Calculated properties

| compound | case | theory | remark | decadic logarithm of the reactive sticking coefficient at 300 °C in the absence of blocking by the layer |
|---|---|---|---|---|
| HI(a) → H(a) + I(a) on the Rh(111) surface predosed with chlorine to a coverage of 7.0 atoms/nm² | slab area 1.01 × 10⁻¹⁴ cm² per cell | harmonic transition-state theory on rev-vdW-DF2 | this method missed its lab check on clean surfaces' barriers; any barrier to entering the layer is left out | -0.7 |
| H abstraction from one dmpd ligand, Ru(dmpd)2* → Ru(CH3C(CH)CHC(CH2)CH3)(dmpd)* + H*, on CO-covered Ru(0001) (7.5 nm⁻²) | 1.59 nm² cell, dmpd: 2,4-dimethylpentadienyl | harmonic transition-state theory on optB88-vdW//rev-vdW-DF2 | the same calculation in rev-vdW-DF2 missed its lab check on clean surfaces' barriers; any barrier to entering the layer is left out; may be too fast, as any rise to the separated fragments isn't counted | -0.1 |